First-principles data

Ag<sub>2</sub>In(001) (Cmcm, #63), 4.8 Å thick by DFT (r2SCAN) => work function φ 4.33 eV
Ca<sub>2</sub>Sr<sub>5</sub>(110) (C2/m, #12), 10.6 Å thick by DFT (r2SCAN) => work function φ 2.62 eV
CuGa<sub>4</sub>Ni<sub>2</sub>Y(11-20) (R-3m, #166), 4.1 Å thick by hybrid DFT (HSE06) => work function φ 4.39 eV
Ti<sub>3</sub>Al (trititanium aluminide) (Pmmn, #59), (100) surface, 9.2 Å thick by DFT (LDA) => work function φ 4.56 eV
Au<sub>2</sub>SiTe<sub>4</sub>(101) (I-42m, #121), 5.2 Å thick by r²SCAN+SOC => work function φ 5.33 eV
Fe<sub>4</sub>NiPt<sub>3</sub>(110) (P4/mmm, #123), 7.5 Å thick by SOGGA => work function φ 4.94 eV
NbTa<sub>6</sub>(100) (C2/m, #12), 15.4 Å thick by hybrid DFT (HSE06) => work function φ 4.12 eV
GeLa<sub>6</sub>Te<sub>5</sub>(010) (C2/m, #12), 13.5 Å thick by r²SCAN+rVV10 => work function φ 2.85 eV